Simulation summary

Formula & Symmetry & System & Theory & Calculated energy gap [eV] \\
\hline
Al1 Co2 Si2 & P$\bar{3}$m1 & -2% isotropic strain within the (0001) plane & WC & 0.00 \\
Cr3Cu & Cmmm & - & HSE06 hybrid DFT & 0.00 \\